[TM] trigonal Rb2CuNiCl6 in P-3m1: near-Fermi-level density of states (DOS, window half-width ≈ 0.2 eV) = 0.474 states/eV per atom, electron spin polarization in an energy window around EF = -98.98 %, maximum spin magnetic moment on a single atom = 1.534 μB
[MACE-MPA-0 (machine-learned potential)] hexagonal TiPdSi in P-62m: atomic volume = 14.9 A^3/atom